Simulation summary

Crystal	Case	Functional	Remark	Change in adsorption energy relative to the clean surface (positive = weaker binding) [eV]
CHOH(ads) on O-precovered Ru(0001) with an O areal density of 3.9 × 10^14 cm⁻²	slab area 1.02 × 10⁻¹⁴ cm² per cell	RPBE//rev-vdW-DF2	the same calculation in rev-vdW-DF2 missed its lab check on clean surfaces; an adsorbed state may be short-lived	0.03